{"compound": "4H-CSi", "system": "C vacancy complexed with S on the C site, on the hexagonal site of C and the quasi-cubic site of C, net spin 0 μB at charge +2 and 1 μB at charge +1", "method": "HISS", "remark": "such values missed their lab check", "emission linewidth at 0 K for electron capture by the +2 charge state [eV]": 0.37, "PL FWHM (0 K, hole capture, initial charge +1) [eV]": 0.37}